| formula | case | functional | remark | charge state with the lowest formation energy at every Fermi level in the Si0.75Ge0.25 gap [e] |
|---|---|---|---|---|
| O dangling bond (backed by one Si) with added F near the interface of SiO2 on Si0.75Ge0.25(001) strained to Si | 5.4 Å into the amorphous SiO2 from interface 1 | r²SCAN | one site in one model; shallow levels aren't counted; a lower structure may be missing; the passivant doesn't stay bonded at the defect; the defect moves or rebonds away from this site | -1 |